DFT results

formula; space group; functional; remark; ΔEf [eV atom⁻¹]
SrScInO4; Cmc2_1; BLYP; doubtful: it includes the strain energy of another functional's geometry; -2.7
In3GaAl2Sb6; Pmm2; N12; -; 0.0
BeHgCd2S4; R3m; HSE06; -; -0.6
LiAl2; Fm-3m; SOGGA; -; 0.3